DFT results

triclinic Ni₂AuTeO₆ (space group P1) by r²SCAN+U → crystallographic density Dx 7.65 g/cm3, energy relative to the most stable decomposition products 139 meV per atom
Gd2HgO4 (space group C2/m), temperature: 300, mass of: Hg, mass: 50.0 by Boltzmann equation in the hybrid HSE06, with Hg's mass set to 50 → mean relative phonon linewidth at 300 K (BTE, HSE06, one element's mass changed) 2.52 %, coherence fraction κC/κL at 300 K (HSE06 phonon BTE, one element's mass changed) 6.79 %, relative contribution of four-phonon processes to the scattering of heat-carrying modes at 300 K, from the HSE06 Boltzmann transport equation with the atomic mass of one element modified 6.3 %, phonon mean free path at 50% cumulative lattice thermal conductivity at 300 K (BTE, HSE06, one element's mass changed) 48.7 nm
wurtzite InP (space group P63mc) by a calculation of effective masses (r²SCAN on HSE06's structure, without spin-orbit coupling) → splitting between the top two valence bands at the VBM 0.00 eV
tetragonal Zr₂CoGa₈ (space group P4/mmm) by r²SCAN → E_form -0.44 eV atom⁻¹
C14 HfFe₂ (space group P6₃/mmc) by r²SCAN+DMFT at 600 K with a fixed double counting → sensitivity of the electrical resistivity to a factor-of-ten decrease in the assumed scattering rate 22 %, electronic thermal conductivity κe in the paramagnetic state at 600 K from DMFT 12.1 W/(m·K)
cubic ScTa₃N₄ (space group Pm3̄m) by r²SCAN → bulk modulus 322 GPa
monoclinic AgGaSeS (space group Cc) by strained cells' levels (r²SCAN, without spin-orbit coupling) → deformation potential constant for holes 2.3 eV
HfZr2C2 (space group C2/m), (010) surface by r²SCAN → work function φ 2.99 eV